1. HgAl2S4 (P-42c): DFT-HSE06 computed bandgap energy 2.78 eV
2. Li2FeO3 (C2/m): r2SCAN+U computed bandgap energy 1.11 eV
3. Bi4O9 (R-3m): DFT-HSE06 computed bandgap energy 1.90 eV
4. Li2SO4 (Fd-3m): DFT-HSE06 computed bandgap energy 7.62 eV